First-principles data

formula & symmetry & case & method & remark & result \\
\hline
Pt⁺ + CO dissociation channel of gaseous Pt(CO)⁺ & - & - & ωB97M-V//ωB97X-D3(BJ) & not checked against measurements; unsure, as CCSD(T) disagrees; includes a large, rough spin-orbit shift & energy change on dissociation at 0 K 2.31 eV \\
gas-phase reaction TaF4I → TaF3I + F & - & - & CCSD(T)//PBE0-D3(BJ) & - & bond dissociation energy at 298 K (as an enthalpy) 571.1 kJ/mol \\
GaN:Zn,Ti (16.7 and 16.7 cat%, respectively), layered hexagonal structure with the layers fixed flat & - & stress-free, one quasi-random Ga32Zn8Ti8N48 cell & r2SCAN+rVV10 & - & ECN(Ga) 3.8; mean Ga bond length 1.959 Å; ECN(Zn) 3.8; mean Zn bond length 2.032 Å; ECN(Ti) 4.1; mean Ti bond length 1.964 Å \\
B19 MoRh & - & (011) top surface, current along [100], single crystal with fully diffuse surfaces & PBEsol + a Boltzmann size-effect model & not checked against measurements; its bulk resistivity comes from a calculation that missed its lab check; the lattice has imaginary phonons at 295 K in one or more functionals & resistivity of a 5 nm wide square wire at 295 K 21.5 micro-ohm cm; resistivity of a 10 nm wide square wire at 295 K 16.6 micro-ohm cm; resistivity of a 20 nm wide square wire at 295 K 14.0 micro-ohm cm \\
*CH2CHCCH2 + *O → *CH2CCHCH + *OH on Ru(10-15) & - & - & harmonic transition-state theory on RPBE//rev-vdW-DF2 & - & log10 of the forward rate constant in s⁻¹ at 200 °C, per site at unit coverages -5.2; log10 of the forward rate constant in s⁻¹ at 300 °C, per site at unit coverages -2.1; log10 of the forward rate constant in s⁻¹ at 400 °C, per site at unit coverages 0.2; log10 kb (s⁻¹ per site, unit coverages) at 300 °C -1.0 \\
polar orthorhombic (Pca21) HfO2 with La on 6.25% of the cation sites, Y on 6.25% of the cation sites and compensating vacancies on 3.12% of the O sites & - & stress-free, one quasi-random Hf28La2Y2O62 cell & r2SCAN+rVV10 & - & ECN(La) 6.8; mean La bond length 2.407 Å; ECN(Hf) 6.5; mean Hf bond length 2.126 Å; ECN(Y) 6.9; mean Y bond length 2.289 Å \\
amorphous InGaZnO4 of low density (5.53 g/cm³) & - & O atom (bonded to 1 In and 2 Zn; 3.62 Å from the defect) at interstitial H (charge +1; as a hydroxyl; nearest metals Zn at 2.4 Å, Zn at 2.5 Å, Zn at 2.7 Å, In at 3.1 Å and Ga at 3.4 Å) & r2SCAN & such values missed their lab check; a learned potential made the glass; includes a lasting rearrangement of the glass & ¹⁷O quadrupolar coupling constant C_Q 5.52 MHz; electric-field-gradient (EFG) asymmetry η 0.75 \\
Mo & Im-3m & in biaxial tension in (110), equal strains in the plane, free along its normal & r2SCAN & - & small-strain biaxial modulus 444 GPa \\
amorphous 10:1:1 indium-gallium-zinc oxide & - & O atom (bonded to 3 In; 3.35 Å from the defect) at interstitial H (charge -1; as H on metal; nearest metals In at 1.7 Å, In at 2.2 Å, Zn at 2.3 Å, Zn at 3.4 Å and In at 3.5 Å) & r2SCAN & not checked against measurements; a learned potential made the glass; usually not the lowest form at this charge; includes a lasting rearrangement of the glass; without the cell's charged background, about 0.2 eV higher per unit of positive charge; with the core hole its sign may differ & initial-state contribution to the O 1s binding energy shift from the average over O atoms in the defect-free film 0.10 eV; defect-induced initial-state shift in the O 1s binding energy of the same atom 0.08 eV \\
O-vacancy defect near the interface of an amorphous SiO2 film on amorphous InGaZnO4 (model #2) & - & 6.6 Å into the amorphous InGaZnO4 from interface 1, at a site bonded to 3 Ga + 1 In & r2SCAN & one site in one model; a nearby site is lower; a lower state of another sort isn't counted; a lower structure may be missing; the same calculation in HSE06 missed its lab check & effective correlation energy U_eff at charge state +1 -0.54 eV \\
a single Nb adatom on bare θ-TaN(0001), ending in Ta & - & - & transition-state theory on r2SCAN+rVV10 with rev-vdW-DF2's prefactor & this method missed its lab check on barriers; the program warned about an electronic state; the slab's magnetism may be an artefact & jump rate per path along the easiest diffusion direction at 25 °C 2.6e+09 s⁻¹; jump rate per path along the easiest diffusion direction at 100 °C 9.6e+09 s⁻¹; jump rate per path along the easiest diffusion direction at 250 °C 4.2e+10 s⁻¹ \\
dissociation of [Cu(H3SiO4)(H2O)5]⁺ into [Cu(H3SiO4)(OH)(H2O)3], H2O and H⁺ in water & - & ligand, in any protonation state: silicate & ωB97M-V/SMD//B3LYP-D4 with 12 explicit outer waters & this method missed its lab check; the method's mean absolute error on like measurements is 1.6 log units & acid dissociation exponent at 25 °C 8.3; standard Gibbs free energy change for the reaction at 25 °C 47.4 kJ/mol \\
gaseous Mo(PF3)6 & - & - & PBE0-D3(BJ) & - & d_Mo-P (central atom-ligand bond) 2.347 Å; q_IAO of the central Mo -0.68 e; atoms-in-molecules (AIM) charge of the central Mo atom 0.58 e \\
the reaction BBB* → B2* + B* on Si-terminated CoSi2(111) & - & - & harmonic transition-state theory on optB88-vdW//rev-vdW-DF2 & the same calculation in rev-vdW-DF2 missed its lab check on barriers; a pose that displaces a surface atom is lower; the saddle has no imaginary mode on a rigid slab; the surface itself rearranges; a lower path, on which other bonds change too, may exist & log10 of the forward rate coefficient in s⁻¹ at 200 °C 3.9; log10 of the forward rate coefficient in s⁻¹ at 300 °C 5.4; log10 of the forward rate coefficient in s⁻¹ at 400 °C 6.4 \\
S substituting for Ti at the (101) twin boundary in C54 TiSi2 & - & one solute atom per 0.80 nm², with a the shortest axis and c the longest & PBEsol & not checked against measurements & E_seg at the most stable segregation site, relative to a substitutional site in bulk TiSi2 (negative if bound) -0.37 eV \\
Al & Fm-3m & cleavage fracture on a (111) plane decorated with Si_Al substitutional defects, 3.63 Si per nm² or 1 per 4 primitive cells of the plane, neutral cell, cut between atomic planes 2.30 Å apart & r2SCAN+rVV10 on r2SCAN geometries & not checked against measurements & energy per unit cross-sectional area to cleave into two relaxed surfaces 2.12 J/m² \\
Al(CH3)3 adsorbed on the CH3-precovered Al-terminated RuAl(100) surface (6.5 CH3/nm²) & - & 1.07 nm² cell & rev-vdW-DF2 & this method missed its lab check on clean surfaces; it binds differently on the clean surface & shift in adsorption energy vs. the clean surface (positive if weaker) 1.00 eV \\
methylated amorphous SiO2 with 2.8 Si-CH3/nm² and 1.4 OH/nm² (model of SiOCH) & - & inhibitor layer of chlorotrimethylsilane (bound by SiMe3Cl + H* → SiC3H9* + HCl), 1.45 nm² cell & HSE06-D3(BJ)//r2SCAN+rVV10 & r2SCAN+rVV10 missed its lab check on layers' densities and losses; another form might fill its gaps; one patch of a glass that a learned potential made; the slab may have a lower form; this layer may not form & reaction energy per added molecule from 0 to 0.7 per nm² -0.38 eV; reaction energy per added molecule from 0.7 to 1.4 per nm² 0.92 eV \\
BF3 adsorbed on hydroxylated wurtzite ZnO(10-10), with 3.0 terminal OH, 3.0 bridging OH and 3.0 H2O per nm² & - & coverage 0.75 per nm², intact & r2SCAN+rVV10 & - & net Bader charge of the adsorbate -0.06 e; adsorption-induced vacuum level shift 0.82 eV \\
cobalt (0001) surface with adsorbed CN & - & 0.85 nm² cell & rev-vdW-DF2 & not checked against measurements & ΔEf per adsorbate at θ = 1.2 nm⁻² (ref. CH4(g), NH3(g), H2(g)) 1.88 eV; ΔEf per adsorbate at θ = 2.4 nm⁻² (ref. CH4(g), NH3(g), H2(g)) 1.89 eV; ΔEf per adsorbate at θ = 3.5 nm⁻² (ref. CH4(g), NH3(g), H2(g)) 1.90 eV; ΔEf per adsorbate at θ = 4.7 nm⁻² (ref. CH4(g), NH3(g), H2(g)) 1.95 eV; ΔEf per adsorbate at θ = 8.2 nm⁻² (ref. CH4(g), NH3(g), H2(g)) 2.36 eV; ΔEf per adsorbate at θ = 9.4 nm⁻² (ref. CH4(g), NH3(g), H2(g)) 2.54 eV \\
zinc blende Ga0.75Sc0.25N doped with 4.17% Gd on the cation sites & - & stress-free, one quasi-random Ga34Sc12Gd2N48 cell & r2SCAN & the same calculation in HSE06 missed its lab check; 4f levels left out & calculated band gap (counting any defect levels) 2.63 eV \\
As–Re pair (neutral atoms, isolated) & - & lowest electronic state found, head-on collision, by centre-of-mass energy & scalar-relativistic LDA & not checked against measurements & distance of closest approach at 300 eV 0.899 Å; distance of closest approach at 1000 eV 0.669 Å; distance of closest approach at 3000 eV 0.4958 Å \\
2H-MoS2 & P63/mmc & interstitial Na, in the growth that favours it most, with chemical potentials relative to the elements of -1.31 eV for Na & r2SCAN+rVV10 with HSE06 band edges & a lower state may be missing; not checked against measurements & energy of formation for net charge +1 with the electron chemical potential at the VBM 0.04 eV; formation energy for EF in the middle of the band gap 0.78 eV \\
thermal ALD of IrSi on Si-terminated IrSi(011) (axes b < a < c) from Ir(EtCp)(cod), then SiH4 & - & doses: 10 Pa for 2 s then 100 Pa for 10 s, with 5 s purges, cod: 1,5-cyclooctadiene & a mean-field microkinetic model on rev-vdW-DF2 (worse than guessing on published processes) & this model missed its lab check; growth from the precursor alone may be false; the model has no sink for the precursor's carbon, so any that stays limits growth; no growth of IrSi, with solid SiC favoured; that may be false, as this functional puts deposition too far uphill & net Ir GPC at 100 °C 0.00 atoms/nm²; net Si GPC at 100 °C 0.00 atoms/nm²; net Ir GPC at 200 °C 0.00 atoms/nm²; net Si GPC at 200 °C 0.00 atoms/nm²; net Ir GPC at 300 °C 0.00 atoms/nm²; net Si GPC at 300 °C 0.00 atoms/nm² \\
slab model of the orthorhombic Pca21 ZrO2 (110) surface (free-standing, 8 cation layers) & - & polar axis c, with 5 H2O taken up on each face per 37 Å² cell & r2SCAN+rVV10 & not checked against measurements & average nearest-neighbour bond length in cation plane 1 counted inwards from the surface (mean of upper and lower faces) 2.145 Å; average nearest-neighbour bond length in cation plane 2 counted inwards from the surface (mean of upper and lower faces) 2.137 Å; average nearest-neighbour bond length in cation plane 3 counted inwards from the surface (mean of upper and lower faces) 2.146 Å; average nearest-neighbour bond length in cation plane 4 counted inwards from the surface (mean of upper and lower faces) 2.144 Å \\
wurtzite AlN doped with 16.7% Lu on the cation sites & - & (0001) film at +3% biaxial strain, one quasi-random Al40Lu8N48 cell, lowest unconstrained path found for polarization reversal in 48 formula units & r2SCAN+rVV10 & not checked against measurements & ferroelectric switching energy barrier 61.9 meV per formula unit \\
reaction Al(C2H5)3Cl* + TiCl3* → Al(C2H5)2Cl* + Ti(C2H5)Cl3* on the Al-terminated Al3Ti(110) surface & - & - & r2SCAN+rVV10//rev-vdW-DF2 & this method puts whole depositions too far uphill; may include the slab's own magnetism & reaction energy at infinite separation of the adsorbed species -0.63 eV \\
Si(111), with one F on each top Si atom & - & recoil ejection of SiF from the surface, kick along the outward normal to the group SiF as a whole, which has 3 Si-Si bonds to the surface and whose Si lies 1.61 Å below the highest atom, 1.15 nm² cell at 0 K & r2SCAN & - & mean length of its Si-Si bonds to the surface (before the kick) 2.34 Å; Si-F bond length within the group (before the kick) 1.61 Å; net charge of the group from Bader analysis before the impulse -0.06 e \\
the aqueous oxidation of the Si-Ge bond of Si(SiH3)2(OH)-GeH3 (a cluster model of SiGe) by H2O2 & - & 3 further explicit waters, etchant at 1 mol/L, multistep oxidation & ωB97M-V/SMD//B3LYP-D4 & this method missed its lab check & ΔEel(separated reactants → reactant complex) -36.9 kJ/mol; electronic energy of TS1 (Si–O bond formation and H transfer) relative to the separated reactants 19.1 kJ/mol; electronic energy of INT1 (adduct) relative to the isolated reactants 16.7 kJ/mol; electronic energy of TS2 (H transfer) relative to the separated reactants 32.1 kJ/mol; electronic energy of the adduct intermediate IM2 with respect to the separated reactants 17.0 kJ/mol; electronic energy of the third transition state relative to the separated reactants (Ge-O forms, Si-Ge breaks, O-O breaks and 2 H transfers) 33.9 kJ/mol \\
dissociative electron attachment to gas-phase BH2(CF3) yielding BH(CF3)⁻ + H & - & - & B2GP-PLYP-D3(BJ)//ωB97X-D3(BJ) & not checked against measurements; a ground state's spin is unsure & thermodynamic threshold energy at 0 K 3.38 eV \\
CH2NCH(a) → CH2N(a) + CH(a), θ-CuAl2(001), Al termination & - & - & harmonic transition-state theory on optB88-vdW//rev-vdW-DF2 & the same calculation in rev-vdW-DF2 missed its lab check on barriers & log10 of the forward rate coefficient in s⁻¹ at 200 °C 0.6; log10 of the forward rate coefficient in s⁻¹ at 300 °C 2.7; log10 of the forward rate coefficient in s⁻¹ at 400 °C 4.2; log10 kb (s⁻¹ per site, unit coverages) at 300 °C -5.7 \\
diamond (C) & - & substitutional lithium, with the pure elements as reservoirs & HSE06 & not checked against measurements & formation energy for EF in the middle of the band gap 8.38 eV; defect charge state q (EF at midgap) -1 e; energy of formation for net charge +1 with the electron chemical potential at the VBM 7.72 eV; energy of formation for net charge 0 with the electron chemical potential at the VBM 8.64 eV; energy of formation for net charge -1 with the electron chemical potential at the VBM 11.03 eV; energy of formation for net charge -2 with the electron chemical potential at the VBM 14.33 eV \\